Simulation summary

Task: estimate the r²SCAN+rVV10 result for Fm-3m CaO(100) on F-43m AgI(100).
Answer: work of separation W_sep 0.457 J/m², shortest interatomic distance across the interface 2.27 angstrom and interfacial dipole shift -1.51 eV

Task: estimate the r²SCAN+rVV10 result for a film of trigonal CuScS2(11-20) on hexagonal CdS(10-10).
Answer: work of separation W_sep 0.991 J/m², shortest interatomic distance across the interface 2.51 angstrom and interfacial dipole shift -0.602 eV

Q: What does r²SCAN+rVV10 give for a film of cubic CdTe(100) on tetragonal ThOTe(001)?
A: The work of separation W_sep is 0.232 J/m², the shortest interatomic distance across the interface is 3.30 angstrom and the interfacial dipole shift is 0.411 eV.

Task: estimate the r²SCAN+rVV10 result for a film of cubic Ge(100) on orthorhombic Rb2P3(011).
Answer: work of separation W_sep 1.15 J/m², shortest interatomic distance across the interface 2.40 angstrom and interfacial dipole shift 2.55 eV

Q: What does r²SCAN+rVV10 give for a film of cubic MgS(100) on tetragonal SnO2(100), lattice match 2?
A: The work of separation W_sep is 0.751 J/m², the shortest interatomic distance across the interface is 1.99 angstrom and the interfacial dipole shift is -1.56 eV.

Q: What does r²SCAN+rVV10 give for a film of anti-ThCr2Si2-type La2BiO2(101) on hexagonal MoTe2(0001) (remark: this method failed a lab check: work of separation)?
A: The work of separation W_sep is 0.554 J/m².

Task: estimate the r²SCAN+rVV10 result for a film of tetragonal AlInAs2(100) [zincblende (110)] on orthorhombic Pb3O4(100).
Answer: work of separation W_sep 1.49 J/m², shortest interatomic distance across the interface 1.70 angstrom and interfacial dipole shift -0.320 eV

Task: estimate the r²SCAN+rVV10 result for a film of orthorhombic MgTe2O5(010) on tetragonal BaTe2(100).
Answer: work of separation W_sep 0.527 J/m², shortest interatomic distance across the interface 2.68 angstrom and interfacial dipole shift -0.106 eV

Q: What does r²SCAN+rVV10 give for I4/mmm In(001) on Pnma FeB(110)?
A: The work of separation W_sep is 1.92 J/m², the shortest interatomic distance across the interface is 2.44 angstrom and the contact potential is -0.723 eV.

Q: What does r²SCAN+rVV10 give for a film of fcc Ni(110) on body-centered cubic W(100), lattice match 2?
A: The work of separation W_sep is 5.16 J/m², the shortest interatomic distance across the interface is 2.23 angstrom and the contact potential is 0.0408 eV.

Q: What does r²SCAN+rVV10 give for a film of tetragonal W2B(001) on hexagonal WC(10-10), lattice match 2?
A: The work of separation W_sep is 6.65 J/m², the shortest interatomic distance across the interface is 2.10 angstrom and the contact potential is -0.488 eV.

Task: estimate the r²SCAN+rVV10 result for Fm-3m Au(111) on R-3m KPrTe2(10-14), fit 3 (remark: this method failed a lab check: work of separation).
Answer: work of separation W_sep 0.892 J/m²

Q: What does r²SCAN+rVV10 give for P4/mmm TaRu(101) on R-3c LaAlO3(11-20) (remark: this method failed a lab check: work of separation)?
A: The work of separation W_sep is 2.68 J/m².

Q: What does r²SCAN+rVV10 give for I222 Ag2BaSnS4(001) on Fm-3m NaF(100)?
A: The work of separation W_sep is 0.209 J/m², the shortest interatomic distance across the interface is 2.67 angstrom and the interfacial dipole shift is 0.261 eV.

Q: What does r²SCAN+rVV10 give for a film of tetragonal CuInS2(101) on trigonal La2O3(0001)?
A: The work of separation W_sep is 0.780 J/m², the shortest interatomic distance across the interface is 2.04 angstrom and the interfacial dipole shift is 1.42 eV.

Q: What does r²SCAN+rVV10 give for a film of CsCl-type YAg(111) on cubic FeNi3(111)?
A: The work of separation W_sep is 3.16 J/m², the shortest interatomic distance across the interface is 2.58 angstrom and the contact potential is -1.62 eV.

Q: What does r²SCAN+rVV10 give for a film of rhombohedral SrSn2As2(0001) on cubic NiAl(110)?
A: The work of separation W_sep is 1.05 J/m², the shortest interatomic distance across the interface is 2.54 angstrom and the contact potential is -1.24 eV.

Task: estimate the r²SCAN+rVV10 result for a film of hexagonal NbSe2(0001) on orthorhombic NiGe(001).
Answer: work of separation W_sep 1.26 J/m², shortest interatomic distance across the interface 2.42 angstrom and contact potential 1.16 eV

Q: What does r²SCAN+rVV10 give for R-3 CaPdF6(01-12) on R-3m Sr3V2O8(0001)?
A: The work of separation W_sep is 0.563 J/m², the shortest interatomic distance across the interface is 2.49 angstrom and the interfacial dipole shift is 2.40 eV.

Task: estimate the r²SCAN+rVV10 result for C2/m SrBi2O4(100) on Pnma BeAl2O4(010).
Answer: work of separation W_sep 0.654 J/m², shortest interatomic distance across the interface 1.85 angstrom and interfacial dipole shift -1.72 eV

Q: What does r²SCAN+rVV10 give for P213 RhSi(110) on Fm-3m SrF2(110) (remark: this method failed a lab check: work of separation)?
A: The work of separation W_sep is 0.541 J/m².

Task: estimate the r²SCAN+rVV10 result for F-43m CdTe(110) on Pnma Ca3SiO(001).
Answer: work of separation W_sep 1.28 J/m², shortest interatomic distance across the interface 2.77 angstrom and interfacial dipole shift 2.49 eV

Q: What does r²SCAN+rVV10 give for a film of cubic ZnGa2O4(110) on orthorhombic SrHfO3(001), lattice match 2?
A: The work of separation W_sep is 2.67 J/m², the shortest interatomic distance across the interface is 1.90 angstrom and the interfacial dipole shift is 1.48 eV.

Q: What does r²SCAN+rVV10 give for Cmcm ZrSi2(010) on F-43m BAs(110) (remark: this method failed a lab check: work of separation)?
A: The work of separation W_sep is 2.28 J/m².